At the r2SCAN+SOC level, the C_N^{0} defect (site 2 of 4) in Zr3Nb5C4N4 (P1) (32-atom supercell, referenced to the pure elements) (remark: doubtful: it includes the strain energy of another functional's geometry) shows a formation energy E_f of 1.81 eV.
According to r2SCAN-L, the Rh_S^{0} defect (next to 1 Ir and 3 Rh) in IrRh5S8 (I-4m2) (28-atom supercell, referenced to the pure elements) (remark: doubtful: it includes the strain energy of another functional's geometry) has a formation energy E_f of 3.07 eV.
At the MACE-MPA-0 (machine-learned potential) level, the Ag_Cu^{0} defect (next to 12 Cu) in Ag4Cu3 (R-3m) (Ag-rich limit, 28-atom supercell) shows a formation energy E_f of 0.22 eV.
According to r²SCAN, the Vac_B^{0} defect in Fe4Co3NiB4 (Amm2) (36-atom supercell, referenced to the pure elements) has a formation energy E_f of 1.24 eV.
At the PET-OMat-S (machine-learned potential) level, a neutral Sn vacancy in La2Ga2Sn (P4/mbm) (30-atom cell, from the pure elements) shows a formation energy E_f of 2.18 eV.
At the LDA level, a neutral I interstitial in HfI3 (P-31m) (24-atom cell, I-rich) (remark: doubtful: it includes the strain energy of another functional's geometry) shows a formation energy E_f of -0.20 eV.
At the r²SCAN level, the P_Al^{0} defect (site 2 of 7) in Al7P5As2 (Cm) (42-atom supercell, referenced to the pure elements) shows a formation energy E_f of 3.28 eV.
At the PBEsol level, a neutral O vacancy (site 4 of 4) in Ba2SrTi3O9 (Cmm2) (30-atom cell, from the pure elements) shows a formation energy E_f of 5.36 eV.
According to PBEsol, the Vac_Si^{0} defect (site 1 of 2) in TaSi3C4 (Amm2) (32-atom supercell, referenced to the pure elements) has a formation energy E_f of 3.23 eV.
At the MACE-MPA-0 (machine-learned potential) level, the Vac_Rh^{0} defect in RhPd3 (Pm-3m) (Rh-rich limit, 32-atom supercell) shows a formation energy E_f of 0.82 eV.
According to PBEsol, a neutral Rb vacancy in RbTlS (C2/m) (36-atom cell, from the pure elements) (remark: doubtful: it relaxed to a cell whose proportions differ from the given one's by over 8%) has a formation energy E_f of 2.20 eV.
At the LDA level, the Vac_Y^{0} defect in YAgS2 (Pnma) (32-atom supercell, referenced to the pure elements) (remark: doubtful: it includes the strain energy of another functional's geometry) shows a formation energy E_f of 8.06 eV.